1. m-HfO2 (011) slab in vacuum (P21/c, 6 cation layers), bare surfaces: r2SCAN+rVV10 (remark: not checked against measurements) average bond length in cation layer 1 from the surface (averaged over both surfaces) 2.061 Å, average bond length in cation layer 2 from the surface (averaged over both surfaces) 2.120 Å, average bond length in cation layer 3 from the surface (averaged over both surfaces) 2.124 Å
2. a free-standing (111) film of 5 cation layers cut from polar orthorhombic (Pca21) ZrO2, polar axis c, with 1 × (OH⁻ added on the positive face and H⁺ added on the negative face) per 46 Å² cell: r2SCAN+rVV10 (remark: not checked against measurements) ⟨d_bond⟩ in cation layer 1 from the P+ face 2.149 Å, ⟨d_bond⟩ in cation layer 2 from the P+ face 2.148 Å, ⟨d_bond⟩ in cation layer 3 from the P+ face 2.149 Å, ⟨d_bond⟩ in cation layer 4 from the P+ face 2.147 Å, ⟨d_bond⟩ in cation layer 5 from the P+ face 2.125 Å